First-principles data

amorphous InGaZnO4 cooled from the melt at 3 K/ps, Zn atom (neighbours O at 1.90, 1.95, 2.03 and 2.05 Å; nearest metal In at 2.97 Å; 2.39 Å from the defect) at interstitial H (charge +1; as a hydroxyl; nearest metals Zn at 2.4 Å, Zn at 2.4 Å, In at 2.5 Å, Ga at 2.6 Å and Ga at 2.9 Å) / LAK on r2SCAN geometries (remark: such values missed their lab check; a learned potential made the glass; includes a lasting rearrangement of the glass) / C_Q(⁶⁷Zn): -20.3 MHz / asymmetry parameter η of the electric field gradient tensor: 0.37